DFT results

With BEEF-vdW, we obtain for Pt$_3$Pd$_3$GeSi$_2$ (P$\bar{6}$) a mean atomic volume of 15.2 A^3/atom.
With r2SCAN, we obtain for YbPtSb (F-43m) a mean atomic volume of 23.6 A^3/atom.